Computed values

compound  case  method  remark  Arrhenius activation energy of molecular desorption (400 °C) [eV]  log10 of the prefactor of molecular desorption in s⁻¹ (400 °C)  log10 of the rate constant of molecular desorption in s⁻¹ (250 °C)  log10 of the rate constant of molecular desorption in s⁻¹ (400 °C)
non-crystalline SiO₂ with 4.1 surface OH groups per square nanometer  MoOCl4 adsorbed on a full inhibitor layer of (dimethylamino)trimethylsilane (bound by SiMe3(NMe2) + H* → SiC3H9* + C2H7N; 2.8 per nm²), less one molecule per cell,, surface cell area 1.45 nm²  transition-state theory on r2SCAN+rVV10  not checked against measurements; one patch of a glass that a learned potential made; the slab has a lower form; with estimated vibrations  0.48  16.6  11.9  13.0